1. HfTi2InC in P4/mmm: DFT (r2SCAN) N(E) within ~0.2 eV of EF 0.696 states/eV per atom
2. Ta2AlC MAX phase in P63/mmc: PBEsol+SOC N(E) within ~0.2 eV of EF 0.370 states/eV per atom
3. ZrAl2 (zirconium dialuminide) in P6/mmm: rSCAN N(E) within ~0.2 eV of EF 0.355 states/eV per atom, ⟨vF⟩ 6.856 10⁵ m/s
4. Cd4Pt2InAl in P-6m2: DFT (LDA) N(E) within ~0.2 eV of EF 0.208 states/eV per atom
5. TaNi2Ag in P4/mmm: DFT (r2SCAN) N(E) within ~0.2 eV of EF 0.879 states/eV per atom, ⟨vF⟩ 2.786 10⁵ m/s
6. TiRhCuGa in F-43m, +2.4% biaxial strain in the (111) plane, other dimensions held: DFT (r2SCAN) N(E) within ~0.2 eV of EF 0.773 states/eV per atom, ⟨vF⟩ 3.002 10⁵ m/s, strain energy 19.19 meV atom⁻¹, average in-plane stress (tensile positive) 8.683 GPa
7. TaInO2 in R-3m: hybrid DFT (HSE06) N(E) within ~0.2 eV of EF 0.366 states/eV per atom, ⟨vF⟩ 6.856 10⁵ m/s
8. Au4BP in P4/mmm: DFT (LDA) N(E) within ~0.2 eV of EF 0.447 states/eV per atom